DFT results

* NiAl (Pm-3m), step along [011] on the Al-ended (100) surface, unreconstructed, one layer high, from the vicinal (2 -1 1) surface with terraces 4.0 Å wide, third lowest-energy edge termination in PBEsol at midway chemical potentials, whose least coordinated atom is Al with 4 neighbours, with 1 more Al atom per period than the crystal and its terraces would have: RPBE on rescaled PBEsol geometries (remark: the same calculation in r2SCAN+rVV10 missed its lab check) step formation energy per period at chemical potentials midway between the elemental limits 1253 meV, step energy per unit length at chemical potentials midway between the pure-element limits 303.8 meV/Å, step energy per repeat unit under Ni-rich conditions (Δμ_Ni = 0 relative to elemental Ni) 1897 meV, step energy per repeat unit under Al-rich conditions (Δμ_Al = 0 relative to elemental Al) 609 meV
* Cu (Fm-3m), step running along the [1-10] direction on the (110) facet, non-reconstructed (5 5 -1) vicinal slab, 1 ML step height, 8.9 Å terrace width: RPBE on rescaled PBEsol geometries (remark: the same calculation in r2SCAN+rVV10 missed its lab check) formation energy per step-edge period -1 meV, step formation energy β per unit length -0.2 meV/Å
* NiSi2, type-B ledge (close-packed, with a triangular microfacet as its riser) on the (111)-oriented surface, cubic fluorite, unreconstructed, terrace termination: full Si-Ni-Si layer, step height: one layer, vicinal plane: (110), terrace width: 4.4 Å, edge: lowest in PBEsol energy at midpoint μ, least coordinated edge atom: Ni (CN 6), edge composition: stoichiometric: RPBE on rescaled PBEsol geometries (remark: the same calculation in r2SCAN+rVV10 missed its lab check) formation energy per step-edge period 287 meV, step formation energy β per unit length 74.2 meV/Å
* Ru (P63/mmc), step along [-12-10] on the (10-10) surface, unreconstructed, terrace ending in a close pair of planes, one layer high, from the vicinal (40-41) surface with terraces 16.9 Å wide, lowest-energy edge termination in PBEsol, whose least coordinated atom is Ru with 8 neighbours: LDA on rescaled PBEsol geometries (remark: the same calculation in r2SCAN+rVV10 missed its lab check) formation energy per step-edge period 274 meV, step formation energy β per unit length 102.4 meV/Å
* CoSi2, open [11-2] step on the (111) surface, fluorite-type, no reconstruction, one-trilayer-high step from the (153) vicinal surface, 5.6 Å wide terraces with full Si-Co-Si termination, edge termination ranked third in stability by PBEsol at the midpoint of the chemical potential range, minimum coordination number 4 (on Co), Si-deficient by 1 atom per period with respect to the crystal and its terraces: LDA on rescaled PBEsol geometries (remark: the same calculation in r2SCAN+rVV10 missed its lab check) step formation energy per period at chemical potentials midway between the elemental limits 2394 meV, step energy per unit length at chemical potentials midway between the pure-element limits 369.7 meV/Å, step energy per repeat unit under Co-rich conditions (Δμ_Co = 0 relative to elemental Co) 1932 meV, step energy per repeat unit under Si-rich conditions (Δμ_Si = 0 relative to elemental Si) 2855 meV
* Al (Fm-3m), step along [010] on the (100) surface, unreconstructed, one layer high, from the vicinal (301) surface with terraces 6.0 Å wide: LDA on rescaled PBEsol geometries (remark: the same calculation in r2SCAN+rVV10 missed its lab check) formation energy per step-edge period 236 meV, step formation energy β per unit length 59.1 meV/Å